Computed values

compound & space group & case & theory & remark & result \\
\hline
Ge$_5$SiN$_8$ & Pm & at p = 20 GPa & DFT (PBE) & doubtful & harmonic mean of the directional hole effective masses 2.126 mₑ \\
Al4N3F3 & C2 & - & DFT (PBEsol) & - & harmonic mean of the directional hole effective masses 1.919 mₑ \\
SnCdCu$_2$O$_4$ & P$\bar{3}$m1 & (11$\bar{2}$0) in-plane biaxial strain of -0.8% & r2SCAN meta-GGA & - & ΔE vs. the undeformed cell 1.264 meV/atom; mean biaxial stress (tension positive) -1.645 GPa \\
NiPS3 & C2/m & - & HSE06 hybrid DFT & not the ground state & magnetic moment 0.40 Bohr magnetons per atom \\